Simulation summary

We ran HISS on Na4Au2PBi [Amm2] and found that its transverse sound velocity vt of the polycrystalline aggregate is 1.529 km s⁻¹ and its Debye temperature ΘD from the average sound velocity is 174.7 K. We ran HISS on Lu2InSn3O6 [#12] and found that its density of states within about 0.4 eV of the Fermi energy is 0.107 states/eV per atom. We ran PBEsol on Sc2O2S [P-3m1] (-4.5% uniaxial strain along [0001]) (remark: without LO-TO splitting) and found that its highest phonon wavenumber at q = 0 (without LO–TO splitting) is 525 cm-1. We ran HSE06 on KZnSb [P63/mmc] and found that its calculated direct band gap is 1.358 eV. We ran PBE0 on BrCl [#63] (+1% biaxial strain in (100), no Poisson relaxation) and found that its calculated direct band gap is 4.005 eV. We ran BLYP on Rb2Cs2HgP2 [#166] and found that its V/N is 46 Å³ per atom. We ran HSE06 on Be3MgSeTe3 [R3m] and found that its calculated VBM–CBM gap is 2.3 eV. When Ca2Ga2In [Immm] is calculated with PET-MAD-S 1.6 (machine-learned potential) (remark: without LO-TO splitting), the highest phonon wavenumber at q = 0 (without LO–TO splitting) is 194 cm-1.